At the PBEsol ΔSCF on r²SCAN+rVV10 geometries level, an F atom (bonded to Si, and to Ru of the surface) of intact adsorbed SiMe3F on clean Ru(0001) (adsorbate coverage of 0.99 per nm²) (remark: its lab check passed, but had no case like this; at best metastable, as a reacted form is lower) shows a F 1s binding energy (referenced to the Fermi level, calibrated to one measured line) of 685.82 eV.

According to HSE06 hybrid DFT, beryllium on the boron site in freestanding monolayer h-BN (remark: depends on the cell's size; such values missed their lab check) has a donor level (+1/0) above E$_v$ of -0.43 eV and a (+1/0) transition level referenced to vacuum of -7.00 eV.

According to PBEsol ΔSCF on r²SCAN+rVV10 geometries, a surface O atom (bonded to H and Al, and to Hf of the adsorbate; donating an H bond to O; level with the adsorbate-free surface's top heavy atom) beside the adsorbed product of the step O-H* + Hf(NMe2)4 → O-Hf(NMe2)3* + HNMe2 on AlN (10$\bar{1}$0) face with all top aluminum sites singly occupied by OH and all top nitrogen sites singly occupied by hydrogen (adsorbate coverage of 1.08 per nm²) (remark: its lab check passed, but had no case like this; the surface is metastable, as it has a lower form; the product may have lower forms) has an O 1s core-level binding energy (CLBE, from the surface's pre-adsorption vacuum level, aligned to one measured peak) of 536.55 eV.

According to ωB97M-V/C-PCM//B3LYP-D4, the aqueous cleavage of the Si-O bond of Si(OH)3-OH by two HF (associative mechanism, not the lowest pathway located, 3 additional explicit waters, preformed etchant complex at 1 mol/L) (remark: this method missed its lab check) has a ΔG‡ at 25 °C (maximum rise in G from the reactants or any prior minimum) of 63.0 kJ mol⁻¹.